Calculated properties

With HSE06 hybrid DFT, we obtain for a complex of a vacant Zn site and substitutional S on the O site in zinc oxide (charge +1, spin 1/2, about C1 symmetry, nucleus: Zn with 3 O at 1.95 to 1.96 Å and 1 S at 2.42 Å, 2.42 Å from the atom with the most spin) (remark: the isotropic part lacks core polarization) a principal ⁶⁷Zn hyperfine value (smallest in size) of -6.85 MHz, a principal ⁶⁷Zn hyperfine value (middle in size) of -9.18 MHz and a principal ⁶⁷Zn hyperfine value (largest in size) of -9.53 MHz.